{"formula": "MgZnO2 (Pmc21) with Zr on 6.25% of the Mg sites (1.3×10²¹ cm⁻³)", "case": "ordered alloy, periodic array of neutral dopants, at the undoped r2SCAN lattice, no spin-orbit coupling", "xc": "TASK on r2SCAN geometries", "remark": "not checked against measurements", "Fermi level relative to the conduction band minimum of the undoped host at the same electron concentration with a jellium background [eV]": 1.512}
{"formula": "bare θ-TaN(0001), ending in Ta", "case": "surface Ta atom (bonded to 3 N, and to F of the adsorbate; 0.1 Å above the adsorbate-free surface's top heavy atom; one of 5 alike) beside reacted MoF6 (split into F4Mo (on Ta) and 2 × F (on Ta)), coverage 1.12 per nm²", "xc": "RPBE ΔSCF on r2SCAN+rVV10 geometries", "remark": "its lab check passed, but had no case like this; the surface is metastable, as it has a lower form; other products may be lower", "Ta 4f7/2 BE shift from the substrate signal [eV]": -0.35}